Simulation summary

Calculations on triclinic Ag20Ge10OS20 (space group P-1) with HSE yield a volume of 22.6 Å³/atom.

Calculations on rhombohedral PtNi8Sc3 (space group R3m) with r²SCAN yield a bulk modulus of 169 GPa.

Calculations on K2PdSi5S12 (space group P4/n) with r²SCAN yield a calculated band gap of 1.75 eV.

With r²SCAN, we obtain for trigonal W30TaN48 (space group P-31m) a net moment of 0.02 μB/atom.

Calculations on the (21-1) surface of HfNbO4 (space group P21/c) with PET-MAD, on structures that it relaxed and DFT didn't (remark: on (21−1), with the saddle 0.79 eV below the gas) yield a barrier to splitting gaseous NH3 by a learned potential, which relaxed the structures of 0.00 eV.

Calculations on zinc blende GeSi with r²SCAN+rVV10 yield a density of 3.95 g/cm³, an energy above competing phases of 13 meV/atom and a cohesive energy of 4.43 eV/atom.

With the study of doping limits (r²SCAN, against HSE06's band edges), we obtain for tetragonal MgTlLiGeSe4 (space group I-4) a n-type doping limit below the conduction-band bottom of 1.58 eV.

With r²SCAN, we obtain for trigonal Ir3Co16 (space group P-3m1) (remark: the magnetic order is undecided) a net moment of 1.60 μB/atom.

Calculations on hexagonal TaTiN2 (space group P6_3/mmc) with r²SCAN yield a bulk modulus of 315 GPa.

With band alignment (HSE06, as a correction to r²SCAN+rVV10), we obtain for monoclinic OsRuS4(010) surface (space group P2_1/c) (against: TiO2) a barrier for electrons from rutile TiO2 by HSE06 of 0.42 eV, a barrier for holes from rutile TiO2 by HSE06 of -2.77 eV and a limiting barrier from rutile TiO2 by HSE06 of -2.77 eV.

Calculations on Zr3Ti3Mo4Te3Se7S10 (space group P3) with r²SCAN+rVV10 yield a volume of 22.8 Å³/atom.

With r²SCAN+rVV10, we obtain for orthorhombic Sc3Sb2Se (space group Immm) a shear modulus of 48 GPa and a Young's modulus of 118 GPa.

With r²SCAN, we obtain for trigonal Al5Pt4Ir8Sc9CsTe2 (space group P3m1) a volume of 19.0 Å³/atom.

With the study of a defect in HSE06 (on r²SCAN's structures), we obtain for F on O's site in Na6Sn2(BO3)4(SO4) (space group Fd-3) a defect's acceptor level by HSE06, above the valence-band top of 4.05 eV, a defect's deepest level by HSE06, from the nearer band edge of 1.50 eV and a dopant donor level below the conduction-band bottom, by HSE06 of 1.50 eV.

Calculations on TaRe2Rh3 (space group P2/c) with r²SCAN yield a calculated band gap of 0.00 eV.

Calculations on trigonal Ir2PtCsTe6 (space group P-31m) with r²SCAN+rVV10 yield an energy of formation of -0.46 eV/atom.

With RPBE, we obtain for orthorhombic RhCoGe2(101) surface (space group Pmn2_1) an adsorption energy of H by RPBE of -0.25 eV, an adsorption energy of S by RPBE of -0.94 eV and an adsorption energy of H less that of S by RPBE of 0.69 eV.

Calculations on hexagonal Sn3Y5 (space group P6_3/mcm) with r²SCAN yield a bulk modulus of 66 GPa.

With r²SCAN+rVV10, we obtain for tetragonal In2TlKSe4 (space group P4/mcc) a bulk modulus of 30 GPa.

Calculations on monoclinic PtIr3Lu3Ca3Ge2Si4 (space group Cm) with r²SCAN yield a net moment of 0.00 μB/atom.

Calculations on cubic Hf31CuN32 (space group Pm-3m) (no spin) with r²SCAN yield a volume of 11.6 Å³/atom.

Calculations on trigonal Ta26SmBC26 (space group P-3m1) with r²SCAN (remark: 4f moments left out) yield a net moment of 0.00 μB/atom.

With r²SCAN, we obtain for the (001) surface of K7LiPb8O12 (space group P1) a surface energy of 0.36 J/m2.

Calculations on tetragonal In2AgZr5(301) surface (space group I4/mcm) with r²SCAN yield a work function of 3.80 eV.